Q: What does DFT (PBEsol) give for the Mg-Cu-Zn compound Mg2Cu3Zn (P63/mmc, #194)?
A: The magnetic moment is 0.00 μB per atom.

Q: What does r2SCAN+U give for nickel manganese oxide (NiMnO3) (R3c, #161)?
A: The phonon mean free path at 50% cumulative lattice thermal conductivity at 300 K (BTE, r2SCAN+U) is 86.8 nm and the r2SCAN+U BTE 4ph share of heat-carrying phonon scattering at T = 300 K is 2.0 %.

Task: estimate the r2SCAN meta-GGA result for the Zn-Al compound ZnAl4 (I4/m, #87).
Answer: ρ 3.65 g/cc, E_hull (compound itself excluded from the hull) 31 meV per atom, cohesive energy 3.14 eV per atom and DOS(E_F) 0.35 per eV per atom

Q: What does DD-RSH-CAM with spin-orbit coupling give for beta-CuAlO2?
A: The theoretical E_g is 3.86 eV.